{"formula": "(MeCp)Ir(CHD)/N₂H₄ thermal ALD process for Ir on Ir(211)", "case": "doses: 10 Pa for 2 s then 100 Pa for 10 s, with 5 s purges, chd: 1,3-cyclohexadiene", "xc": "a mean-field microkinetic model on r2SCAN+rVV10//rev-vdW-DF2 (worse than guessing on published processes)", "remark": "this model missed its lab check; every site acts as a step edge in the model; the precursor already loosens a ligand as it lands; the model has no sink for the precursor's carbon, so any that stays limits growth; self-limited growth; growth that counts as self-limited may still rise with the dose", "net Ir deposition per ALD cycle at 400 °C [atoms/nm²]": 7.3}